First-principles data

Co₂ZrSi₂ (I4/mmm), under an applied pressure of 15 GPa; PET-OMAD-S (machine-learned potential) (remark: without LO-TO splitting); highest zone-center phonon: 578 cm⁻¹
NbIr (Pmma); DFT (PBEsol) (remark: without LO-TO splitting); highest zone-center phonon: 220 cm⁻¹
Mo3Ir (Pm-3n); CHGNet 0.3.0 (machine-learned potential) (remark: without LO-TO splitting); highest zone-center phonon: 171 cm⁻¹
hcp Y (P6₃/mmc), under an applied pressure of 4 GPa; PET-OMAD-S (machine-learned potential) (remark: without LO-TO splitting); highest zone-center phonon: 140 cm⁻¹